Ru3PtNiSi5 (P4mm) was studied in GGA-PBEsol (remark: doubtful: it includes the strain energy of another functional's geometry), where its formation energy equals -0.53 eV/atom.
LaCeH6 (R-3m, rhombohedral) was studied in PET-OMat-S (machine-learned potential), where its volume equals 10.5 Å³/atom.
Within rev-vdW-DF2, Li2HCl (R-3m) (+3% uniaxial strain along [1-100], other dimensions held) is found to have a calculated band gap of 3.94 eV.
Within SevenNet-0 (machine-learned potential), LaBiAl2O6 (P4/mmm, tetragonal) is found to have a formation energy of -2.69 eV/atom.